DFT results

When ZrNbMoIr [F-43m] is calculated with DFT (r2SCAN), the enthalpy of formation is -0.49 eV atom⁻¹.

When a neutral Pd-on-Mg antisite in Mg3Y3PdCuAl [P3] (27-atom cell, from the pure elements) is calculated with PET-MAD-S 1.6 (machine-learned potential), the formation enthalpy is -0.84 eV.

We ran MS2 on HfZrO4 [I41/amd] and found that its calculated minimum direct band gap is 3.824 eV.

When monoclinic Ba2Ge6Te7Se [Cm] is calculated with DFT (PBEsol), the CBM effective mass is 0.34 m₀.

We ran DFT (r2SCAN) on a (10-10)-oriented rhombohedral IrCo2NiGa4 surface [R-3m] (3.6 Å film) and found that its DOS near E_F (about ±0.2 eV) is 0.517 states/eV per atom, its spin polarization near E_F is -3.70 % and its max. atomic spin moment m_s is 1.904 μ_B.

When a neutral Al interstitial in In3Al4P4Sb3 [R3m] (42-atom cell, from the pure elements) is calculated with DFT (PBEsol), the formation enthalpy is 0.43 eV.

We ran DFT (PBEsol) on As substituting for Te in NaAu3TiTe4 [P-43m] (1 in 16) and found that its energy of substitution is 0.63 eV.

We ran PET-MAD-S 1.6 (machine-learned potential) on triclinic Al3Ga5N4P4 [P1] and found that its Hill-averaged shear modulus G_H is 72.70 GPa, its VRH-averaged elastic modulus E is 181.5 GPa, its highest zone-center phonon frequency of the computed cell is 665.0 cm⁻¹, its E_mix (ref. Ga2NP and Al2NP, both Cm) is 18.44 meV atom⁻¹, its ν_H is 0.248 and its Vickers hardness (empirical model) is 10.98 GPa.

We ran hybrid DFT (HSE06) on the V_Ti^× defect (site 3 of 3) in monoclinic Mg2HfTi3O10 [Cm] (48-atom cell, from the pure elements) and found that its formation enthalpy is 14.63 eV.

We ran HISS on a two-dimensional crystal of monoclinic MnCo2Se6 [C2/m] (2 layers) (remark: doubtful: the cells may be in different spin or electronic states, so their differences needn't come from the stated change) and found that its spin polarization near E_F is 5.86 %.

We ran SCAN on Pt substituting for Bi (7-fold site) in BiNbO4 [P-1] (25% Pt) and found that its total spin magnetic moment of the cell is 1 μ_B and its max. atomic spin moment m_s is 0.558 μ_B.

We ran r2SCAN+SOC on the Al_Mg defect in orthorhombic MgIrP [Pnma] (1 in 8) (remark: doubtful: it includes the strain energy of another functional's geometry) and found that its energy of substitution is 1.14 eV.